compound, system, method, remark, result
bare W(110), "reaction [C6H6N]* + HfCp2Cl2 → Cl* + [C6H6N]Hf(C5H5)2Cl* (HfCp2Cl2 = dichlorobis(cyclopentadienyl)hafnium) at a full inhibitor layer of aniline (bound by aniline → C6H6N* + ½ H2; 2.7 per nm²), 1.48 nm² cell", r2SCAN+rVV10, an unconfirmed saddle, Bader net atomic charge of the reacting W at the saddle point 0.05 e; Bader net atomic charge of the reacting N at the saddle point -1.22 e; Bader net atomic charge of the reacting Hf at the saddle point 2.24 e; Bader net atomic charge of the reacting Cl at the saddle point -0.70 e
"H/O/TiN(111) with a full O layer on the next-layer N sites and an H:O ratio of 1:3, H sitting on O", "reaction O-H* + Mo(C6H6)2 → O-Mo(C6H6)(C6H6·H)*, 10 Pa gas pressure, 0.93 nm² cell", transition-state theory on optB88-vdW//r2SCAN+rVV10, r2SCAN+rVV10 missed its lab check on sticking probabilities; a lower path may exist; the path was followed in a higher electronic state; with estimated vibrations, log10(k/s⁻¹) from the adsorbed state at 250 °C -3.2
a-HfO2 slab with 6.7 surface OH per nm², "reaction O-H* + MoCl5 → O-MoCl4* + HCl at a full inhibitor layer of acetylacetone (enol) (bound by Hacac + OH* → C5H7O2* + H2O; 3.3 per nm²), 10 Pa gas pressure, 1.19 nm² cell", transition-state theory on HSE06-D3(BJ)//r2SCAN+rVV10, "not checked against measurements; an electron may have moved between the precursor and the surface; from a constrained structure, not a true saddle; its electronic state is in doubt; one patch of a glass that a learned potential made; the adsorbed precursor is ionized, so this holds only at about one per cell; with estimated vibrations", Arrhenius Ea of the reaction from the adsorbed state at 400 °C 0.72 eV; log10(k/s⁻¹) from the adsorbed state at 400 °C 5.1
a-SiO2 slab with 4.1 surface OH per nm², "reaction O-H* + Mo(MeCp)(CO)2(NO) → O-Mo(CO)2(NO)* + MeCpH (Mo(MeCp)(CO)2(NO) = dicarbonyl(methylcyclopentadienyl)(nitrosyl)molybdenum) at a full inhibitor layer of bis(dimethylamino)dimethylsilane (bound by SiMe2(NMe2)2 + H* → SiC4H12N* + C2H7N; 2.1 per nm²), 10 Pa gas pressure, 1.45 nm² cell", transition-state theory on r2SCAN+rVV10, not checked against measurements; one patch of a glass that a learned potential made; the slab has a lower form; with estimated vibrations, Arrhenius activation energy for product desorption into the gas phase at 250 °C 0.55 eV; log10 of the prefactor of desorption of the gaseous product in s⁻¹ at 250 °C 17.6; log10 of the desorption rate constant of the gaseous product in s⁻¹ at 250 °C 12.3
clean Ru(0001), "reaction HfCp(NMe2)3 → C11H22HfN3* + H* (by C-H scission; HfCp(NMe2)3 = (cyclopentadienyl)tris(dimethylamido)hafnium) at a full inhibitor layer of benzenethiol (bound by PhSH → C6H5S* + ½ H2; 1.9 per nm²), 10 Pa gas pressure, 1.57 nm² cell", transition-state theory on optB88-vdW//r2SCAN+rVV10, "not checked against measurements; assumes that the H is carried off; the inhibitors move aside, over an unknown barrier; with estimated vibrations", "lg(r_net / s⁻¹) per site, competing pathways excluded, T = 150 °C -8.4; lg(r_net / s⁻¹) per site, competing pathways excluded, T = 250 °C -8.1; lg(r_net / s⁻¹) per site, competing pathways excluded, T = 350 °C -7.9"
clean Cu(111), "(tert-butylimido)tris(dimethylamido)tantalum adsorbed on a full inhibitor layer of butanethiol (bound by BuSH → C4H9S* + ½ H2; 6.1 per nm²), 10 Pa gas pressure, 1.48 nm² cell", transition-state theory on r2SCAN+rVV10, not checked against measurements; with estimated vibrations, "common logarithm of the fraction of sites occupied by the intact molecule at equilibrium at 250 °C, disregarding reactions -11.4"